DFT results

monoclinic N<sub>4</sub>SnY<sub>2</sub>Zn (Pm) / PET-OMAD-S (machine-learned potential) (remark: without LO-TO splitting) / highest optical phonon frequency at Γ: 612 cm⁻¹
trigonal Mn<sub>3</sub>Se<sub>2</sub>Te<sub>4</sub>Zn<sub>3</sub> (P3m1) / SevenNet-0 (machine-learned potential) / single-crystal elastic constant C44: 9.92 GPa / ν<sub>VRH</sub>: 0.374 / longitudinal sound velocity v<sub>l</sub> (polycrystalline): 3.469 km s⁻¹ / transverse wave speed c<sub>T</sub> in a polycrystalline solid: 1.556 km s⁻¹ / elastic Debye temperature θ<sub>D</sub>: 170.2 K